{"compound": "Ba2TmRuO6", "space_group": "#225", "method": "DFT-r2SCAN", "G [GPa]": 91.8, "Young modulus [GPa]": 230, "Poisson's ratio": 0.25, "calculated density [g/cm3]": 7.47, "bulk modulus of elasticity [GPa]": 155, "universal anisotropy factor AU": 0.22}
{"compound": "HoMnO3", "space_group": "Pnma", "method": "r²SCAN+U", "G [GPa]": 80.0, "Young modulus [GPa]": 209, "Poisson's ratio": 0.31, "calculated density [g/cm3]": 7.93, "bulk modulus of elasticity [GPa]": 178, "universal anisotropy factor AU": 0.24}